r2SCAN run on Dy3Er3Pb2B2 (Amm2) (remark: 4f levels left out) finished: theoretical band gap = 0.00 eV
r2SCAN+U run on MoAlBiO6 (Pna2_1, no. 33) finished: theoretical band gap = 2.13 eV
r2SCANh run on LiHfO5As (Pnma, no. 62) finished: theoretical band gap = 5.63 eV
r2SCAN+rVV10 run on InKSb4 (C2, no. 5) finished: theoretical band gap = 1.25 eV
HSE06 run on distorted perovskite HfCaS3 finished: theoretical band gap = 2.32 eV
HSE06 run on LiBaMgInTe3 (R3m) finished: theoretical band gap = 1.69 eV
HSE06 run on rhombohedral FeLaO3 (R-3c, no. 167) finished: theoretical band gap = 3.73 eV
HSE06 run on Sr2RuC18H18Br6 (P-3, no. 147) finished: theoretical band gap = 2.46 eV